Simulation summary

## an O vacancy near the interface of amorphous La2O3 on amorphous SiO2, 3.1 Å into the amorphous La2O3 from interface 1, at a site bonded to 4 La
DFT-HSE06 results
remark: one site in one model; a charge may be bound only by the small cell; this method missed its lab check
isotropic 139La hyperfine splitting constant of the atom bearing the most spin density, in the -1 charge state: 449.8 MHz

## O vacancy with added 2 H near the interface of La-doped HfO2/SiO2 on Si(001), 0.2 Å into the amorphous HfO2 from interface 2, the first interface of SiO2 with HfO2
DFT-HSE06 results
remark: one site in one model; the passivant doesn't stay bonded at the defect; its depth differs with its charge; this method missed its lab check
isotropic 139La hyperfine splitting constant of the atom bearing the most spin density, in the +3 charge state: 217.9 MHz